Calculated properties

When a substitutional Au impurity at the Al site in ordered In0.125Al0.875N (Cm, #8) (atomically ordered alloy, substitution at the 4b Wyckoff site, 4 neighbouring N atoms, average site–N distance 1.90 Å) is calculated with HSE06, the zero phonon line (hole capture at charge -2) is 2.68 eV, the relaxation energy (hole capture at charge -2) is 0.57 eV, the mean phonon energy (hole capture at charge -2) is 60 meV, the lower bound on the Huang Rhys factor (hole capture at charge -2) is 9.4, the classical barrier to nonradiative capture (hole capture at charge -2) is 1.96 eV and the emission peak if radiative (hole capture at charge -2) is 2.11 eV.
We ran r2SCAN+rVV10//rev-vdW-DF2 on the bond scission of adsorbed SiH3SiH2SiH2 that gives SiH3SiH2* and SiH2* on Si-terminated C54-type TiSi2(111) (remark: not checked against measurements) and found that its reaction energy (each species adsorbed separately) is -0.06 eV.